[DFT (r2SCAN)] monoclinic HZO (Pc), V_Zr–V_O center, polar o-phase, (001) planes stacked Hf/Zr/Hf/Zr, q = -2, O site with 2 × d(Zr–O) of 2.04–2.16 Å and 1 × d(Hf–O) of 2.13 Å (remark: such values missed their lab check): initial-state O 1s binding-energy shift from the perfect crystal (one atom 2.3 Å from the defect's centre) = -0.80 eV, initial-state O 1s binding-energy shift from the perfect crystal (one atom 2.6 Å from the defect's centre) = -0.85 eV, initial-state O 1s binding-energy shift from the perfect crystal (one atom 2.8 Å from the defect's centre, the 3rd highest in value of 3 sorts there) = -1.08 eV, initial-state O 1s binding-energy shift from the perfect crystal (one atom 2.8 Å from the defect's centre, the 2nd highest in value of 3 sorts there) = -1.01 eV, initial-state O 1s binding-energy shift from the perfect crystal (one atom 2.8 Å from the defect's centre, the highest in value of 3 sorts there) = -0.13 eV, initial-state O 1s binding-energy shift from the perfect crystal (one atom 3.0 Å from the defect's centre) = -0.09 eV
[DFT (r2SCAN)] alpha-quartz silica (P3221), Zn_Si center, q = -2 (remark: such values missed their lab check): initial-state O 1s binding-energy shift from the perfect crystal (mean over 4 atoms 1.9 Å from the defect's centre) = -3.75 eV, initial-state O 1s binding-energy shift from the perfect crystal (mean over 4 atoms 3.5 Å from the defect's centre, the lower in value of 2 sorts there) = -1.75 eV, initial-state O 1s binding-energy shift from the perfect crystal (one atom 3.5 Å from the defect's centre, the higher in value of 2 sorts there) = -1.49 eV, initial-state O 1s binding-energy shift from the perfect crystal (one atom 3.6 Å from the defect's centre) = -1.46 eV, initial-state O 1s binding-energy shift from the perfect crystal (one atom 4.0 Å from the defect's centre) = -1.35 eV
[DFT (r2SCAN)] monoclinic HfO2 (P21/c), F on O's site next to Si on Hf's site, charge +1, on the O site with 3 Hf at 2.04 to 2.14 Å (remark: such values missed their lab check): initial-state O 1s binding-energy shift from the perfect crystal (one atom 1.9 Å from the defect's centre) = 0.55 eV, initial-state O 1s binding-energy shift from the perfect crystal (one atom 2.0 Å from the defect's centre) = 0.44 eV, initial-state O 1s binding-energy shift from the perfect crystal (one atom 2.1 Å from the defect's centre) = 0.26 eV, initial-state O 1s binding-energy shift from the perfect crystal (one atom 2.3 Å from the defect's centre) = 0.23 eV, initial-state O 1s binding-energy shift from the perfect crystal (one atom 2.6 Å from the defect's centre) = -0.53 eV, initial-state O 1s binding-energy shift from the perfect crystal (one atom 3.0 Å from the defect's centre) = 0.72 eV
[DFT (r2SCAN)] monoclinic zirconia (P21/c), F_O–C_O center, charge state -1, at two O sites coordinated by 4 Zr at 2.15–2.27 Å and 3 Zr at 2.05–2.16 Å, respectively (remark: such values missed their lab check): initial-state O 1s binding-energy shift from the perfect crystal (one atom 4.0 Å from the defect's centre) = -0.06 eV, initial-state O 1s binding-energy shift from the perfect crystal (one atom 4.6 Å from the defect's centre) = -0.26 eV, initial-state O 1s binding-energy shift from the perfect crystal (one atom 4.9 Å from the defect's centre) = -0.41 eV